Computed values

At the r2SCAN level, Fe<sub>4</sub>Cu<sub>2</sub>S<sub>7</sub> (C2, monoclinic) shows a volume of 19.2 Å3/atom.
At the r2SCAN level, AlMnAu<sub>2</sub> (Pmma, orthorhombic) shows an E<sub>f</sub> of -0.33 eV atom⁻¹.
According to r2SCAN, Re<sub>2</sub>Cr<sub>2</sub>Sr<sub>3</sub>O<sub>12</sub> (P-4m2, tetragonal) has a ρ of 6.73 g/cm^3, an E<sub>compound</sub> − E<sub>competing</sub> phases of 20 meV atom⁻¹, a cohesion energy of 5.72 eV atom⁻¹ and a density of states at the Fermi level of 0.22 per eV per atom.
According to r²SCAN+rVV10, GaSbO<sub>3</sub> (R-3, rhombohedral) has an E<sub>f</sub> of -1.77 eV atom⁻¹.